BeZnSnGeP4 (I-4); DFT-PBEsol; bulk modulus 81 GPa